First-principles data

HSE06 ΔSCF on r2SCAN+rVV10 geometries predicts that a Mo atom (in a molecule with no bond to the surface; bonded to 4 N) of intact adsorbed Mo(NtBu)2(NMe2)2 on hydroxylated α-Al2O3(0001), with 15.3 bridging OH per nm² (coverage 0.73 per nm²) (remark: not checked against measurements; less sure for a transition metal in a compound) has a core-level Mo 3d5/2 binding-energy shift (relative to Mo bonded to 4 N in gaseous Mo(NtBu)2(NMe2)2) of -0.60 eV.
PBEsol ΔSCF on r2SCAN+rVV10 geometries predicts that a Mo atom (in Cl2MoO; bonded to O and 2 Cl, and to 3 Si and 2 Co of the surface) of reacted MoOCl4 (split into Cl2MoO (on Co and Si), Cl (on Si) and Cl (on Co and Si)) on bare CoSi2(111), ending in a Si-Co-Si trilayer (coverage 0.91 per nm²) (remark: not checked against measurements; other products may be lower; less sure for a transition metal in a compound) has a core-level Mo 3d5/2 binding-energy shift (relative to Mo bonded to O and 4 Cl in gaseous MoOCl4, after adding the adsorbate-free surface's work function) of -6.00 eV.